DFT results

Q: What does PBEsol on r2SCAN geometries give for one impact of a neutral 25 eV He atom on dimerized Si(100) (2×1) with a single Br chemisorbed on every dimer atom (incident along the normal, aimed at a point 0.1 Å from the highest Si atom, on a line that passes 0.77 Å from Br 2.1 Å above the top and 0.10 Å from Si at the top, slab at 0 K, at the moment of the greatest force on the projectile) (remark: not checked against measurements; one trajectory, not a mean)?
A: The PE vs. resting slab + distant projectile is 13.58 eV.